Mo (110), bare, reaction [O]* + MoO2Cl2 → Cl* + [O]MoO2Cl* at a full inhibitor layer of acetic acid (bound by AcOH → C2H3O* + O* + ½ H2; 3.9 per nm²), lateral cell area: 1.54 nm² / r2SCAN+rVV10 (remark: an unconfirmed saddle) / Bader charge of the reacting O atom at the transition state: -1.18 e / Bader charge of the reacting Cl atom at the transition state: -0.61 e
dissociative ionization of gas-phase GaCl2(OSiH3) by electron impact to give GaCl(OSiH3)⁺ + Cl + 2e⁻ / ωB97M-V//ωB97X-D3(BJ) (remark: not checked against measurements) / thermochemical threshold energy at 0 K: 12.00 eV
bare Ru(0001), surface Ru atom (bonded to H and 9 Ru; level with the adsorbate-free surface's top heavy atom; one of 2 alike) beside reacted B2H6 (split into B2H5 (on Ru) and H (on Ru)), coverage 0.99 per nm² / r2SCAN on r2SCAN+rVV10 geometries (remark: other products may be lower) / Bader charge of Ru (ground state): 0.03 e / Bader charge of Ru (with the core hole, counting its charge): -0.25 e
bare (100) face of TiN, p-toluidine adsorbed, lateral cell area: 1.16 nm² / transition-state theory on optB88-vdW//r2SCAN+rVV10 (remark: not checked against measurements) / Arrhenius activation energy of molecular desorption (250 °C): 1.38 eV / log10 of the rate constant of molecular desorption in s⁻¹ (150 °C): 1.9 / log10 of the rate constant of molecular desorption in s⁻¹ (250 °C): 5.1 / log10 of the rate constant of molecular desorption in s⁻¹ (350 °C): 7.2 / log10 of the rate constant of molecular desorption in s⁻¹ (450 °C): 8.7
α-Al2O3 in R-3c, #167, point defect P_{Al}, overall spin moment 1 μB when the defect charge is -1, 0 μB when it is -2 / HISS + one-dimensional multiphonon theory with HSE06 coupling (remark: such values missed their lab check badly, and real capture can be far faster) / direct multiphonon capture cross-section at 300 K (electron capture at charge -1): 4.7e-19 cm²
amorphous InGaZnO4 with a low mass density of 5.53 g cm⁻³, O atom (bonded to 2 In and 2 Zn; 2.58 Å from the defect) at an O vacancy holding two H (charge 0; as two H on metals; the missing O was bonded to 2 In and 2 Zn; nearest metals In at 2.0 Å, Zn at 2.2 Å, In at 2.3 Å, Zn at 2.5 Å and Zn at 3.5 Å) / LAK on r2SCAN geometries (remark: such values missed their lab check; a learned potential made the glass) / quadrupole coupling C_Q of ¹⁷O: 1.79 MHz
zinc-blende AlP in F-43m, #216, point defect Ta_{Al} / DFT-HSE06 (remark: spin-orbit coupling matters here, and is left out; less sure for a partly filled d or f shell) / transition level above valence band (+2/+1): 0.69 eV / transition level below conduction band (+2/+1): 1.60 eV / transition level above valence band (+1/0): 1.32 eV / transition level below conduction band (+1/0): 0.96 eV
N at a subsurface interstitial site of Cu(100), 1.7 N/nm², most stable site at a depth of 2.15–4.3 Å / rev-vdW-DF2 (remark: this method missed its lab check on pure metals) / absorption energy (N taken from gaseous NH3 minus 3/2 H2, negative if exothermic): 2.66 eV / energy relative to N on the surface: 1.33 eV